At the r2SCAN+D3(BJ)-ATM level, LaY₂Ag₆Al₆ [Fmmm] (remark: doubtful: it includes the strain energy of another functional's geometry) shows a ΔE_mix vs. I4/mmm YAg₂Al₂ and I4/mmm LaAg₂Al₂ of 0.292 meV/atom.